At the ωB97X-D3(BJ) level, gaseous POBr2 (name: dibromooxophosphorus) shows a phosphorus–oxygen distance of 1.466 Å, a r(P-Br) (center to ligand) of 2.196 Å, a Br–P–Br interatomic angle of 104 degrees and a Br-P-O bond angle of 115 degrees.
At the B3LYP-D4/C-PCM level, the transition state in the aqueous cleavage of the P-O bond of PO(OH)2-OSi(OH)3 (a cluster model of phosphosilicate glass) by OH⁻ (3 further explicit waters, etchant at 1 mol/L, direct path with no adduct; at this point: P-O forms, P-O breaks and H transfer) shows a P(central)–O(leaving) bond length of 2.407 Å, a magnitude of the imaginary wavenumber of 125 cm^-1, a P-O distance (forming bond) of 2.639 Å and an attack angle relative to the bond to the leaving group of 178 degrees.
According to B3LYP-D4/C-PCM, the first transition state in the aqueous cleavage of the P-O bond of PO(OH)2-OPO(OH)2 (a cluster model of phosphosilicate glass) by F⁻ (3 further explicit waters, etchant at 1 mol/L, associative path; at this point: P-F forms and H transfer) has a P(central)–O(leaving) bond length of 1.684 Å, a magnitude of the imaginary wavenumber of 178 cm^-1, a P-F distance (forming bond) of 1.996 Å and an attack angle relative to the bond to the leaving group of 168 degrees.
At the ωB97X-D3(BJ) level, gaseous P(OMe)⁻ (doublet, anion of: methoxophosphorus) shows a phosphorus–oxygen distance of 1.713 Å.
At the ωB97X-D3(BJ) level, gaseous POF2⁺ (singlet, cation of: difluorooxophosphorus) shows a phosphorus–oxygen distance of 1.421 Å, a r(P-F) (center to ligand) of 1.488 Å, a F–P–F interatomic angle of 106 degrees and a F-P-O bond angle of 127 degrees.
According to ωB97X-D3(BJ), gaseous PO (name: phosphorus monoxide) has a phosphorus–oxygen distance of 1.473 Å.
According to B3LYP-D4/C-PCM, the intermediate in the aqueous cleavage of the P-O bond of PO(OH)2-OSi(OH)3 (a cluster model of phosphosilicate glass) by HF2⁻ (3 further explicit waters, etchant at 1 mol/L, associative path; at this point: adduct) has a P(central)–O(leaving) bond length of 1.680 Å, a new P–F bond length of 1.772 Å and an angle subtended at the central atom by the added group and the leaving group of 171 degrees.
At the B3LYP-D4/C-PCM level, the third transition state in the aqueous cleavage of the P-O bond of PO(OH)2-OSi(OH)3 (a cluster model of phosphosilicate glass) by HF with H3O⁺ (3 further explicit waters, etchant at 1 mol/L, its parts already together, associative path; at this point: P-O breaks and H transfer) shows a P(central)–O(leaving) bond length of 2.170 Å and a magnitude of the imaginary wavenumber of 206 cm^-1.